Calculated properties

With a collision-limit estimate on PBE0-D3(BJ), we obtain for the gas-phase reaction AlMe2(SiCl3) → AlMe2 + SiCl3 (remark: not checked against measurements) a log10 k_∞ (s⁻¹), upper bound, 200 °C of -14.9, a log10 k_∞ (s⁻¹), upper bound, 300 °C of -9.1 and a log10 k_∞ (s⁻¹), upper bound, 400 °C of -5.1.

Calculations on the gas-phase reaction W(NtBu)2(NEtMe)2 → W(NtBu)2(NEtMe) + NEtMe with a collision-limit estimate on ωB97M-V//PBE0-D3(BJ) (remark: not checked against measurements) yield a log10 k_∞ (s⁻¹), upper bound, 200 °C of -17.2, a log10 k_∞ (s⁻¹), upper bound, 300 °C of -10.5 and a log10 k_∞ (s⁻¹), upper bound, 400 °C of -5.8.

Calculations on the gas-phase reaction ZrCl(OiPr)3 → Zr(OiPr)3 + Cl with a collision-limit estimate on r²SCAN-D4//PBE0-D3(BJ) (remark: not checked against measurements) yield a log10 k_∞ (s⁻¹), upper bound, 200 °C of -37.7, a log10 k_∞ (s⁻¹), upper bound, 300 °C of -28.0 and a log10 k_∞ (s⁻¹), upper bound, 400 °C of -21.1.

Calculations on the gas-phase reaction AlBr → Al + Br with a collision-limit estimate on ωB97M(2)//PBE0-D3(BJ) (remark: not checked against measurements) yield a log10 k_∞ (s⁻¹), upper bound, 200 °C of -33.7, a log10 k_∞ (s⁻¹), upper bound, 300 °C of -25.2 and a log10 k_∞ (s⁻¹), upper bound, 400 °C of -19.2.

Calculations on the gas-phase reaction SnCl3(OtBu) → SnCl2(OtBu) + Cl with a collision-limit estimate on r²SCAN-D4//PBE0-D3(BJ) (remark: not checked against measurements) yield a log10 k_∞ (s⁻¹), upper bound, 200 °C of -20.6, a log10 k_∞ (s⁻¹), upper bound, 300 °C of -14.0 and a log10 k_∞ (s⁻¹), upper bound, 400 °C of -9.4.

With a collision-limit estimate on ωB97M-V//PBE0-D3(BJ), we obtain for the gas-phase reaction CH2Cl2 → CHCl2 + H (remark: not checked against measurements) a log10 k_∞ (s⁻¹), upper bound, 200 °C of -27.2, a log10 k_∞ (s⁻¹), upper bound, 300 °C of -19.4 and a log10 k_∞ (s⁻¹), upper bound, 400 °C of -14.0.

Calculations on the gas-phase reaction Ge(allyl)Me3 → GeMe3 + allyl with a collision-limit estimate on PBE0-D3(BJ) (remark: not checked against measurements) yield a log10 k_∞ (s⁻¹), upper bound, 200 °C of -10.0, a log10 k_∞ (s⁻¹), upper bound, 300 °C of -5.0 and a log10 k_∞ (s⁻¹), upper bound, 400 °C of -1.5.

Calculations on the gas-phase reaction Pt(PF3)2 → Pt(PF3) + PF3 with a collision-limit estimate on PBE0-D3(BJ) (remark: not checked against measurements) yield a log10 k_∞ (s⁻¹), upper bound, 200 °C of -2.9, a log10 k_∞ (s⁻¹), upper bound, 300 °C of 0.7 and a log10 k_∞ (s⁻¹), upper bound, 400 °C of 3.2.

With a collision-limit estimate on ωB97M(2)//PBE0-D3(BJ), we obtain for the gas-phase reaction Ge2H6 → GeH3 + GeH3 (remark: not checked against measurements) a log10 k_∞ (s⁻¹), upper bound, 200 °C of -14.5, a log10 k_∞ (s⁻¹), upper bound, 300 °C of -8.9 and a log10 k_∞ (s⁻¹), upper bound, 400 °C of -5.0.

Calculations on the gas-phase reaction Hf(OMe)4(OH2) → Hf(OMe)4 + H2O with a collision-limit estimate on r²SCAN-D4//PBE0-D3(BJ) (remark: not checked against measurements) yield a log10 k_∞ (s⁻¹), upper bound, 200 °C of 11.7, a log10 k_∞ (s⁻¹), upper bound, 300 °C of 12.5 and a log10 k_∞ (s⁻¹), upper bound, 400 °C of 13.0.

With a collision-limit estimate on ωB97M(2)//PBE0-D3(BJ), we obtain for the gas-phase reaction Fe(dmp)3 → Fe(dmp)2 + dmp (dmp: 3-dimethylaminopropyl) (remark: not checked against measurements; a ground state's spin is unsure) a log10 k_∞ (s⁻¹), upper bound, 200 °C of 5.1, a log10 k_∞ (s⁻¹), upper bound, 300 °C of 8.1 and a log10 k_∞ (s⁻¹), upper bound, 400 °C of 10.2.

With a collision-limit estimate on r²SCAN-D4//PBE0-D3(BJ), we obtain for the gas-phase reaction [Sr(OtBu)2]2 → 2 Sr(OtBu)2 (remark: not checked against measurements) a log10 k_∞ (s⁻¹), upper bound, 200 °C of -6.4, a log10 k_∞ (s⁻¹), upper bound, 300 °C of -1.4 and a log10 k_∞ (s⁻¹), upper bound, 400 °C of 2.1.